Crystal  Space group  System  Functional  D(E) averaged from about 0.2 eV below to about 0.2 eV above E<sub>F</sub> [states/eV per atom]
cubic Ag<sub>4</sub>PdY  F-43m  at the lattice parameters of CaPdAg<sub>4</sub>  optB86b-vdW  0.645
Sc2AsTe  P63/mmc  -  PBEsol  0.515
In<sub>2</sub>AlGaS<sub>4</sub>  I-42m, tetragonal  lattice fixed to that of In<sub>2</sub>AlGaSe<sub>4</sub>  LDA  0.138
Cu3Au2Sn  C2/m  -  WC  0.302